Simulation summary

Q: What does HSE06-D3(BJ)//r²SCAN+rVV10 give for the ligand transfer F* + BBr3 → Br* + BFBr2, which hands Br to a top Si atom (originally bonded to 3 O and 1 F) on α-cristobalite SiO2(101) at a surface fluorine density of 4.9 nm⁻² (1.63 nm² cell) (remark: not checked against measurements)?
A: The adsorption energy before reaction (negative if bound) is -0.44 eV, the reaction energy (from the separated reactants to the separated products) is -0.16 eV, the reaction energy (from the separated reactants to the adsorbed products, before desorption) is -0.54 eV and the desorption energy of the gaseous product is 0.38 eV.

Q: What does RPBE//r²SCAN+rVV10 give for the reaction SbH3(g) → SbH2* + H* (dissociative adsorption) at the two atoms of one dimer (bare Si and bare Si) on bare Si(001)-2×1 surface (2.36 nm² cell) (remark: not checked against measurements)?
A: The adsorption energy before reaction (negative if bound) is -0.36 eV and the reaction energy (from the separated reactants to the product) is -1.98 eV.